Calculated properties

r2SCAN (VASP) run on SiC [No. 186], substitutional Al on the Si site at the (5,3) triple Shockley stacking fault on the (0001) plane, 4H polytype, Zhdanov notation read toward the Si face, charge state -1, relative to its bulk h site on the lower-energy side of the polar fault (remark: not checked against measurements; uncertain by about 0.01 eV from the potential step across the fault) finished: relative energy of the site in a cubic-stacked layer 0.9 Å from the fault centre towards the anion-terminated face = 0.134 eV, site energy at 1.6 Å from the fault center toward the cation face (hexagonal stacking) = 0.067 eV, relative energy of the site in a cubic-stacked layer 3.5 Å from the fault centre towards the anion-terminated face = 0.205 eV, segregation energy in a cubic-stacked layer 4.1 Å from the fault centre towards the cation face = 0.078 eV, relative energy of the site in a cubic-stacked layer 13.5 Å from the fault centre towards the anion-terminated face = 0.259 eV
PBEsol with a finer k-mesh on r2SCAN+rVV10 geometries run on W/o-Hf₀.₅Zr₀.₅O₂/W stack in short circuit ((001)-oriented Pca2_1 film, (110)-oriented metal), 8 cation planes thick, ordered alloy, bcc W strained to fit the film, single domain, polarization counted from cubic fluorite, with Si in place of all the outermost cations at its top interface, polarized away from the top interface (remark: the same calculation in HSE06 missed its lab check; an interface reacted) finished: EC − EF at the interface that the polarisation points away from = 1.47 eV, Φn (P pointing toward the interface) = 1.75 eV, depth of the valence-band maximum below the electrode Fermi level (P away from the interface) = 2.64 eV, Φp (P pointing toward the interface) = 2.37 eV
r2SCAN+rVV10 run on polar orthorhombic HfO₂ (space group Pca2_1) with 3.12% of the cations replaced by Lu and 3.12% by Nb, zero stress, one Hf₃₀LuNbO₆₄ SQS supercell, coherent switching path through the t-phase finished: average displacement of the anions with respect to the cations = 0.572 Å, anion effective charge Z_eff averaged over its displacement = -1.95 e
scalar-relativistic LDA run on free pair of neutral sodium and antimony atoms, lowest-energy electronic solution found, head-on encounter, energy as ECM (remark: not checked against measurements) finished: r_min at 1000 eV = 0.512 Å, r_min at 3000 eV = 0.3428 Å